Calculations on a C atom (bonded to 3 H and Si; C-Si 1.87 Å; one of 3 alike) of intact adsorbed SiMe4 on Ru(0001)-p(2×2)-O (θ = 1/4, hcp sites) (surface concentration Γ = 0.99 nm⁻²) with r²SCAN ΔSCF on r²SCAN+rVV10 geometries (remark: not checked against measurements) yield an initial-state part of the C 1s shift (relative to C bonded to 3 H and Si in gaseous SiMe4, after adding the adsorbate-free surface's work function) of 0.71 eV.